DFT results

Q: What does SevenNet-0 (machine-learned potential) give for YLu2ScO6 (yttrium lutetium scandium oxide) [#1]?
A: The bulk modulus is 150 GPa.

Q: What does r²SCAN give for RbAuF4 [Immm]?
A: The static dielectric constant is 5.

Task: estimate the LDA result for the Pt-Ni-Cu-Al compound PtNiCuAl3 [#99].
Answer: formation energy -0.6 eV/atom

Task: estimate the HSE06 result for In2GaAlP3Sb [#8].
Answer: lowest optical phonon at the zone centre (negative if imaginary) 63.02 cm⁻¹

Q: What does PET-OMat-S (machine-learned potential) give for InGa3As2Sb2 [R3m] (remark: without LO-TO splitting)?
A: The highest zone-center phonon frequency is 240 cm-1.

Q: What does PET-OMAD-S (machine-learned potential) give for RuRhPtAl3 [Amm2]?
A: The volume is 13 Å³/atom.

Q: What does r²SCAN give for Sr4AsBiO [#107]?
A: The formation energy is -1.8 eV/atom.

Task: estimate the LDA result for HfNbN (hafnium niobium nitride) [#31] (remark: doubtful: it includes the strain energy of another functional's geometry).
Answer: formation energy -1.4 eV/atom

Q: What does HSE06 give for Sn2C9Si [P3m1] (remark: doubtful: this method may have relaxed the cell to another structure than the given one)?
A: The density of states within about 0.4 eV of the Fermi level is 0.114 states/eV per atom.

Q: What does PBEsol give for Ti2TaMoNb2C6 [C2] (-1% biaxial strain in the (001) plane) (remark: without LO-TO splitting)?
A: The highest zone-center phonon frequency is 725 cm-1.

Task: estimate the HSE06 result for HfZr2TiO8 (hafnium zirconium titanium oxide) [#35].
Answer: volume 12 Å³/atom

Q: What does r²SCAN give for cristobalite-type PNO [#24] (-3% biaxial strain parallel to (010))?
A: The lattice constant a is 4.308 Å, the lattice constant b is 4.781 Å, the lattice constant c is 6.805 Å, the density is 2.890 g/cm³, the mean distance to the nearest neighbour is 1.567 Å and the shortest distance from N to its first shell of neighbours is 1.559 Å.

Task: estimate the r2SCAN+SOC result for the Pd-Pt-Sn compound Pd2PtSn4 [#12] (remark: doubtful: it includes the strain energy of another functional's geometry).
Answer: energy of mixing from Pd3Sn4 and Pt3Sn4 in the C2/m structure -26.92 meV/atom

Q: What does HSE06@PBE give for Li2HgI4 (lithium mercury iodide) [#111]?
A: The calculated smallest direct gap is 2.546 eV.

Task: estimate the r²SCAN result for In2GeTe [#122] (+0.8% biaxial strain parallel to (001)).
Answer: lattice constant a 6.446 Å, lattice constant c 12.71 Å, density 5.409 g/cm³, mean distance to the nearest neighbour 2.705 Å, shortest distance from In to its first shell of neighbours 2.623 Å and longest distance from In to its first shell of neighbours 2.952 Å

Q: What does AM05+SOC give for the Co-Pd-Ag-In compound CoPdAgIn [#47] ([001], [010] shear strain component = +1.5%)?
A: The calculated band gap is 0.0 eV.

Task: estimate the HSE12s result for LaRuCoB2 (lanthanum ruthenium cobalt boride) [#119].
Answer: density of states within about 0.2 eV of the Fermi level 0.136 states/eV per atom, shear modulus (Hill average) 69.82 GPa, Young's modulus (Hill average) 177.7 GPa, elastic constant C11 330.6 GPa, elastic constant C12 63.92 GPa and elastic constant C13 51.48 GPa

Task: estimate the r²SCAN result for LaYCo [Immm].
Answer: longest distance from La to its first shell of neighbours 2.608 Å

Task: estimate the r2SCAN+D3(BJ) result for ZnHg2Te3 (zinc mercury telluride) [#119].
Answer: formation energy -0.3 eV/atom

Task: estimate the LDA (VWN) result for MnNiPdO6 [P312].
Answer: net magnetic moment 0.3 μB/atom

Q: What does r²SCAN give for CdAs2 [P43212]?
A: The volume is 27 Å³/atom.

Q: What does OFR2 give for Li2ZrP2 (lithium zirconium phosphide) [#164]?
A: The formation energy is -1.0 eV/atom.

Q: What does MS0 give for Ti4Bi2Sb5As [#38] (under biaxial strain of +2.4% in the (010) plane, other dimensions fixed)?
A: The density of states within about 0.4 eV of the Fermi level is 0.460 states/eV per atom.

Q: What does r²SCAN give for Sc2InAlGaN5 [#8]?
A: The mean electron effective mass is 0.59 m_e.